{"compound": "gas-phase reaction GeCl3(NEt2) → GeHCl3 + EtN=CHMe", "method": "ωB97M(2)//PBE0-D3(BJ)", "remark": "not checked against measurements", "H_TS − H_reactants at 298 K, single step [kJ mol⁻¹]": 278.8}
{"compound": "the gas-phase reaction Mg(OEt)2 → Mg(OH)(OEt) + C2H4", "method": "CCSD(T)//PBE0-D3(BJ)", "remark": "not checked against measurements", "H_TS − H_reactants at 298 K, single step [kJ mol⁻¹]": 261.4}
{"compound": "gas-phase reaction W(NtBu)2(NMe2)2 + H2O → W(NtBu)2(NMe2)(OH) + HNMe2", "method": "r²SCAN-D4//PBE0-D3(BJ)", "remark": "not checked against measurements; the barrier from the reactants' complex may be much higher", "ΔH‡ (298 K), one step, relative to separated reactants [kJ mol⁻¹]": 11.4}
{"compound": "gas-phase reaction Nb(NtBu)(NEt2)3 → Nb(NtBu)(NHEt)(NEt2)2 + C2H4", "method": "PBE0-D3(BJ)", "remark": "not checked against measurements", "H_TS − H_reactants at 298 K, single step [kJ mol⁻¹]": 263.0, "entropy change from reactants to transition state at 298 K and 1 bar, one step [J/(mol K)]": -6}
{"compound": "the gas-phase oxidative addition Ru(C6H6) + HI → RuH(C6H6)I", "method": "ωB97M-V//ωB97X-D3(BJ) (ωB97X-V for some structures)", "remark": "this method missed its lab check on activation energies", "transition-state enthalpy relative to the separated reactants at 298 K for the triplet pathway [kJ mol⁻¹]": -61.2}
{"compound": "gas-phase reaction Y(MeCp)3 + H2O → Y(MeCp)2(OH) + MeCpH", "method": "r²SCAN-D4//PBE0-D3(BJ)", "remark": "not checked against measurements; the saddle lies below the separated products; the barrier from the reactants' complex may be much higher", "ΔH‡ (298 K), one step, relative to separated reactants [kJ mol⁻¹]": -13.6}
{"compound": "homogeneous gas reaction in which NbI5 and Si2H6 swap ligands to yield NbHI4 and SiH3SiH2I", "method": "r²SCAN-D4//ωB97X-D3(BJ)", "remark": "not checked against measurements", "ΔH‡(298 K) relative to separated reactants on the singlet surface [kJ mol⁻¹]": 59.9}
{"compound": "gas-phase reaction W(NMe2)6 → WH(NMe2)5 + MeN=CH2", "method": "r²SCAN-D4//PBE0-D3(BJ)", "remark": "not checked against measurements", "H_TS − H_reactants at 298 K, single step [kJ mol⁻¹]": 237.6}
{"compound": "gas-phase reaction Ir(C5Me5)(CO)2 + NH3 → Ir(NH2)(CO)2 + C5Me5H", "method": "ωB97M-V//PBE0-D3(BJ)", "remark": "not checked against measurements; the saddle lies below the separated products; the barrier from the reactants' complex may be much higher", "ΔH‡ (298 K), one step, relative to separated reactants [kJ mol⁻¹]": 148.1, "single-step activation free energy from separated reactants at 298 K and 1 bar [kJ mol⁻¹]": 196, "single-step activation free energy from separated reactants at 500 K and 1 bar [kJ mol⁻¹]": 230, "single-step activation free energy from separated reactants at 700 K and 1 bar [kJ mol⁻¹]": 263}
{"compound": "gas-phase reaction SeHI → Se + HI", "method": "CCSD(T)//PBE0-D3(BJ)", "remark": "not checked against measurements; the products need a change of spin", "H_TS − H_reactants at 298 K, single step [kJ mol⁻¹]": 216.2}
{"compound": "gas-phase reaction B(OiPr)3 + H2O → B(OH)(OiPr)2 + iPrOH", "method": "r²SCAN-D4//PBE0-D3(BJ)", "remark": "not checked against measurements; the barrier from the reactants' complex may be much higher", "ΔH‡ (298 K), one step, relative to separated reactants [kJ mol⁻¹]": 80.8}
{"compound": "homogeneous gas-phase silylation step IrH(CO)4 + SiH4 → Ir(SiH3)(CO)4 + H2", "method": "PBE0-D3(BJ)//ωB97X-D3(BJ)", "remark": "not checked against measurements", "ΔH‡(298 K) relative to separated reactants on the singlet surface [kJ mol⁻¹]": 215.6}
{"compound": "gas-phase reaction WF4 + NH3 → WF3(NH2) + HF", "method": "PBE0-D3(BJ)", "remark": "not checked against measurements; the barrier from the reactants' complex may be much higher", "ΔH‡ (298 K), one step, relative to separated reactants [kJ mol⁻¹]": 44.6, "entropy of activation at 298 K and 1 bar (elementary step, from separated reactants) [J/(mol K)]": -140}
{"compound": "gas-phase reaction MoI3 + SiH4 → MoHI2 + SiH3I", "method": "ωB97M(2)//PBE0-D3(BJ)", "remark": "not checked against measurements; the saddle lies below the separated products; oxidative addition wasn't searched", "ΔH‡ (298 K), one step, relative to separated reactants [kJ mol⁻¹]": 46.9}
{"compound": "gas-phase reaction ZrEt4 + H2S → ZrEt3(SH) + C2H6", "method": "CCSD(T)//PBE0-D3(BJ)", "remark": "not checked against measurements; the barrier from the reactants' complex may be much higher", "ΔH‡ (298 K), one step, relative to separated reactants [kJ mol⁻¹]": 0.8}
{"compound": "gas-phase reaction TaCl5 + H2O → TaCl4(OH) + HCl", "method": "ωB97M-V//PBE0-D3(BJ)", "remark": "not checked against measurements; the barrier from the reactants' complex may be much higher", "ΔH‡ (298 K), one step, relative to separated reactants [kJ mol⁻¹]": 5.1, "single-step activation free energy from separated reactants at 298 K and 1 bar [kJ mol⁻¹]": 47, "single-step activation free energy from separated reactants at 500 K and 1 bar [kJ mol⁻¹]": 75, "single-step activation free energy from separated reactants at 700 K and 1 bar [kJ mol⁻¹]": 103}
{"compound": "gas-phase reaction GeH3(NEt2) → GeH2 + HNEt2", "method": "r²SCAN-D4//PBE0-D3(BJ)", "remark": "not checked against measurements", "H_TS − H_reactants at 298 K, single step [kJ mol⁻¹]": 192.7}
{"compound": "gas-phase reaction Si(CH3)3(OCH3) + SiH(OSiH3)3 → SiH(CH3)3 + Si(OCH3)(OSiH3)3", "system": "second reactant: a molecular model of a hydride; surface modeled: silica", "method": "ωB97M-V//ωB97X-D3(BJ)", "remark": "not checked against measurements", "ΔH‡(298 K) relative to separated reactants on the singlet surface [kJ mol⁻¹]": 102.6}
{"compound": "gas-phase reaction ZnH(iBu) → ZnH2 + Me2C=CH2", "method": "r²SCAN-D4//PBE0-D3(BJ)", "remark": "not checked against measurements", "H_TS − H_reactants at 298 K, single step [kJ mol⁻¹]": 149.2}
{"compound": "gas-phase reaction Al(CH3O)Cl2 → AlHCl2 + HCHO", "method": "PBE0-D3(BJ)", "remark": "the same calculation in ωB97M-V missed its lab check on main-group barriers; the saddle lies below the separated products", "transition-state enthalpy relative to reactants at 298 K, one step [kJ mol⁻¹]": 179.8, "Eyring activation entropy at 298 K and 1 bar (single step) [J/(mol K)]": -9}
{"compound": "the gas-phase reaction GeCl3(O2CH) → GeHCl3 + CO2", "method": "CCSD(T)//PBE0-D3(BJ)", "remark": "not checked against measurements", "H_TS − H_reactants at 298 K, single step [kJ mol⁻¹]": 211.6}
{"compound": "the gas-phase reaction Sn(iBu)4 → SnH(iBu)3 + Me2C=CH2", "method": "PBE0-D3(BJ)", "remark": "not checked against measurements", "H_TS − H_reactants at 298 K, single step [kJ mol⁻¹]": 282.2, "entropy change from reactants to transition state at 298 K and 1 bar, one step [J/(mol K)]": -6}
{"compound": "gas-phase reaction Hf(NMe2)4 + H2S → Hf(NMe2)3(SH) + HNMe2", "method": "CCSD(T)//PBE0-D3(BJ)", "remark": "not checked against measurements; the reactants first form a complex; the barrier from the reactants' complex may be much higher", "ΔH‡ (298 K), one step, relative to separated reactants [kJ mol⁻¹]": -2.2}
{"compound": "gas-phase reaction Sn(iPr)(NMe2)3 + H2O → Sn(NMe2)3(OH) + C3H8", "method": "PBE0-D3(BJ)", "remark": "not checked against measurements; the barrier from the reactants' complex may be much higher", "ΔH‡ (298 K), one step, relative to separated reactants [kJ mol⁻¹]": 131.5, "entropy of activation at 298 K and 1 bar (elementary step, from separated reactants) [J/(mol K)]": -153}